monoclinic Au1 K1 O2 in C2/m, monoclinic; RPA@r2SCAN; E_f: -0.84 eV/atom
tetragonal Sb2 W1 in I4/mcm, tetragonal; MACE-MPA-0 (machine-learned potential); maximum zone-centre phonon frequency ω_max of the modelled cell: 165.1 1/cm